DFT results

r²SCAN+rVV10 gives the reaction Hf(OtBu)4 → Hf(OtBu)3* + OtBu* (Hf(OtBu)4 = tetrakis(tert-butoxo)hafnium) at a full inhibitor layer of ethanol (bound by EtOH → C2H5O* + ½ H2; 5.7 per nm²), less one molecule per cell, on Ru(0001) (clean surface) (1.57 nm² supercell) (remark: not checked against measurements; from a constrained structure, not a true saddle; the inhibitors move aside, over an unknown barrier) a transition-state energy (relative to the separated reactants) of 2.37 eV, an activation barrier (from the adsorbed state) of 3.27 eV and a shift of the transition-state energy by the inhibitor (inhibited less uninhibited surface, each at its best site) of 4.81 eV.
rev-vdW-DF2//r²SCAN+rVV10 gives the reaction O-[C3H9Si]* + MoCl5 → O-MoCl4* + [C3H9Si]Cl at a full inhibitor layer of (dimethylamino)trimethylsilane (bound by SiMe3(NMe2) + H* → SiC3H9* + C2H7N; 2.8 per nm²), less one molecule per cell, on a-SiO₂ (4.1 OH/nm²) (1.45 nm² supercell) (remark: not checked against measurements; an unconfirmed saddle; one patch of a glass that a learned potential made; the slab has a lower form) a transition-state energy (relative to the separated reactants) of 1.33 eV and an activation barrier (from the adsorbed state) of 1.91 eV.
r²SCAN+rVV10 predicts that the reaction MoCl5 → MoCl4* + Cl* at a full inhibitor layer of butylphosphonic acid (bound by BuPO3H2 + OH* → PC4H10O3* + H2O; 3.3 per nm²) on a-HfO₂ (6.7 OH/nm²) (1.19 nm² supercell) (remark: not checked against measurements; an unconfirmed saddle; one patch of a glass that a learned potential made) has a transition-state energy (relative to the separated reactants) of 0.37 eV, an activation barrier (from the adsorbed state) of 0.95 eV and a shift of the transition-state energy by the inhibitor (inhibited less uninhibited surface, each at its best site) of 2.95 eV.
r²SCAN+rVV10 predicts that the reaction Mo(cht)(CO)3 → Mo(cht)(CO)2* + CO* (Mo(cht)(CO)3 = tricarbonyl(cycloheptatriene)molybdenum) at a full inhibitor layer of bis(dimethylamino)dimethylsilane (bound by SiMe2(NMe2)2 → SiC4H12N* + C2H6N*; 1.3 per nm²) on W(110) (clean surface) (1.48 nm² supercell) (remark: not checked against measurements; from a constrained structure, not a true saddle; the inhibitors move aside, over an unknown barrier; the top may be a constrained point on the way into the layer) has a transition-state energy (relative to the separated reactants) of 0.83 eV and a shift of the transition-state energy by the inhibitor (inhibited less uninhibited surface, each at its best site) of 6.90 eV.
r²SCAN+rVV10 predicts that the reaction MoOF4 → MoOF3* + F* at a full inhibitor layer of acetic acid (bound by AcOH → C2H3O2* + ½ H2; 5.6 per nm²) on clean TiN(100) (1.78 nm² supercell) (remark: not checked against measurements; from a constrained structure, not a true saddle; the inhibitors move aside, over an unknown barrier) has a transition-state energy (relative to the separated reactants) of -0.48 eV and a shift of the transition-state energy by the inhibitor (inhibited less uninhibited surface, each at its best site) of 3.57 eV.
rev-vdW-DF2//r²SCAN+rVV10 gives the reaction O-H* + Ru(tmm)(CO)3 → O-Ru(CO)3(tmm·H)* (Ru(tmm)(CO)3 = tricarbonyl(trimethylenemethane)ruthenium) at a full inhibitor layer of trimethoxy(propyl)silane (bound by Si(nPr)(OMe)3 + H* → SiC5H13O2* + CH4O; 1.6 per nm²) on amorphous Ta2O5 with 4.7 OH per nm² (1.27 nm² cell) (remark: not checked against measurements; a higher saddle may lie on the way; an unconfirmed saddle; one patch of a glass that a learned potential made; the slab has a lower form) a transition-state energy (relative to the separated reactants) of 0.92 eV, an activation barrier (from the adsorbed state) of 1.53 eV and a shift of the transition-state energy by the inhibitor (inhibited less uninhibited surface, each at its best site) of 0.58 eV.
r²SCAN+rVV10 predicts that the reaction Si-CH3 + H2O → Si-OH + CH4 of one molecule with one Si-CH3 bond in hydrogenated amorphous SiC with 42 atomic percent hydrogen (simulated as Si₄₀C₄₄H₆₀) (for cleavage of one typical Si–C bond of length 1.88 Å, Si center bound to 4 C, departing C bound to 3 H and 1 Si, angles at C of 106°, 108° and 120° to the bond) (remark: barely checked against measurements; the glass is a bond-switching model; probably about 0.2 eV too low, to judge by coupled cluster on molecules) has a transition-state energy (relative to the free gas and the empty glass) of 2.17 eV and an activation barrier (from the molecule's lowest state beside the bond) of 2.46 eV.
HSE06-D3(BJ)//r²SCAN+rVV10 gives the reaction [C2H4S2]H* + HfCl4 → [C2H4S2]HfCl3* + HCl at a full inhibitor layer of 1,2-ethanedithiol (bound by ethanedithiol + NH2* → C2H5S2* + NH3; 3.4 per nm²), less one molecule per cell, on amorphous Si3N4 with 4.3 NH2 and 4.3 NH per nm² (1.16 nm² cell) (remark: not checked against measurements; a lower path may exist; its edge-sharing tetrahedra may be unusually reactive; one patch of a glass that a learned potential made; the reference layer relaxed to a lower form; the slab has a lower form) a transition-state energy (relative to the separated reactants) of 0.10 eV and an activation barrier (from the adsorbed state) of 1.65 eV.
r²SCAN on r²SCAN+rVV10 geometries predicts that the reaction Si-O + H2O → Si-OH + H-O of one molecule with one Si-O bond in a-Al₂SiO₅ (scission of a representative 1.61 Å bond, with 4 O around the attacked silicon and 2 Si subtending 144° at the leaving oxygen) (remark: barely checked against measurements; a learned potential made the glass; other bonds change too; probably about 0.2 eV too low, to judge by coupled cluster on molecules; the search is unsure in glasses with a metal; the highest of 2 saddles; a higher saddle may lie on the way) has a transition-state energy (relative to the free gas and the empty glass) of 1.44 eV.
r²SCAN+rVV10 gives the reaction Si-H + H2S → Si-SH + H2 of one molecule with one Si-H bond in hydrogenated amorphous silicon carbon nitride (SiCN:H) with 39 at.% H (model composition Si₃₆N₂₂C₂₈H₅₄) (at one 1.49 Å bond picked as typical, with the attacked Si bonded to H at 1.49, N at 1.74, N at 1.75 and C at 1.88 Å, and the leaving H to 1 Si) (remark: barely checked against measurements; the glass is a bond-switching model; probably about 0.2 eV too low, to judge by coupled cluster on molecules) a transition-state energy (relative to the free gas and the empty glass) of 1.89 eV and an activation barrier (from the molecule's lowest state beside the bond) of 2.14 eV.
optB88-vdW//r²SCAN+rVV10 predicts that the reaction O-H* + MoCl5 → O-MoCl4* + HCl at a full inhibitor layer of butyl(dimethylamino)dimethylsilane (bound by SiMe2(nBu)(NMe2) + H* → SiC6H15* + C2H7N; 2.7 per nm²), less one molecule per cell, on a-Al₂O₃ (7.2 OH/nm²) (1.11 nm² supercell) (remark: not checked against measurements; an unconfirmed saddle; one patch of a glass that a learned potential made; the reference layer relaxed to a lower form; the slab has a lower form) has a transition-state energy (relative to the separated reactants) of -0.15 eV, an activation barrier (from the adsorbed state) of 1.13 eV and a shift of the transition-state energy by the inhibitor (inhibited less uninhibited surface, each at its best site) of 1.08 eV.
rev-vdW-DF2//r²SCAN+rVV10 predicts that the reaction MoCp2H2 → C10H11Mo* + H* (by C-H scission; MoCp2H2 = bis(cyclopentadienyl)dihydridomolybdenum) at a full inhibitor layer of acetylacetone (enol) (bound by Hacac → C5H7O2* + ½ H2; 3.3 per nm²), less one molecule per cell, on Mo(110) (clean surface) (1.54 nm² supercell) (remark: not checked against measurements; the top may be a constrained point on the way into the layer) has a transition-state energy (relative to the separated reactants) of 1.38 eV, an activation barrier (from the adsorbed state) of 2.07 eV and a shift of the transition-state energy by the inhibitor (inhibited less uninhibited surface, each at its best site) of 4.14 eV.
rev-vdW-DF2 on r²SCAN+rVV10 geometries predicts that the reaction P=O + NH3 → P(NH2)-OH of one molecule with one P=O bond in borophosphosilicate glass with three B and two P to 14 Si (modelled as Si28B6P4O75) (at one 1.45 Å bond picked as typical, with the attacked P bonded to O at 1.45, O at 1.57, O at 1.57 and O at 1.60 Å, and the double bond's O to 1 P) (remark: barely checked against measurements; the glass is a bond-switching model; probably about 0.2 eV too low, to judge by coupled cluster on molecules) has a transition-state energy (relative to the free gas and the empty glass) of 1.42 eV.
r²SCAN+rVV10 gives the reaction Si-CH3 + HBr → Si-Br + CH4 of one molecule with one Si-CH3 bond in organosilicate glass (SiCOH) with CH3/Si = 2/3 (Si₂₇C₁₈O₄₅H₅₄ model) (mean of representative bonds, n = 3) (remark: barely checked against measurements; the glass is a bond-switching model; probably about 0.2 eV too low, to judge by coupled cluster on molecules; at some sites a higher saddle may lie on the way) a transition-state energy (relative to the free gas and the empty glass) of 1.44 eV and an activation barrier (from the molecule's lowest state beside the bond) of 1.84 eV.
rev-vdW-DF2//r²SCAN+rVV10 predicts that the reaction O-H* + Hf(NMe2)4 → O-Hf(NMe2)3* + HNMe2 (Hf(NMe2)4 = tetrakis(dimethylamido)hafnium) at a full inhibitor layer of (dimethylamino)trimethylsilane (bound by SiMe3(NMe2) + H* → SiC3H9* + C2H7N; 2.5 per nm²), less one molecule per cell, on amorphous RuO₂ film on Ru(0001) bearing 3.8 OH/nm² (model of the native oxide on Ru) (1.57 nm² supercell) (remark: not checked against measurements; its electronic state is in doubt; one patch of a glass that a learned potential made; the top may be a constrained point on the way into the layer) has a transition-state energy (relative to the separated reactants) of -0.29 eV and a shift of the transition-state energy by the inhibitor (inhibited less uninhibited surface, each at its best site) of 2.50 eV.
HSE06-D3(BJ)//r²SCAN+rVV10 predicts that the reaction O-H* + MoO2Cl2 → O-MoO2Cl* + HCl at a full inhibitor layer of 3-hexyne (bound by hexyne + H* → C6H11*; 2.7 per nm²), less one molecule per cell, on native oxide of molybdenum, modeled as amorphous MoO₃ with 4.1 OH per nm² (1.46 nm² supercell) (remark: not checked against measurements; from a constrained structure, not a true saddle; one patch of a glass that a learned potential made; the products lie above the transition state) has a transition-state energy (relative to the separated reactants) of 0.21 eV and a shift of the transition-state energy by the inhibitor (inhibited less uninhibited surface, each at its best site) of -0.05 eV.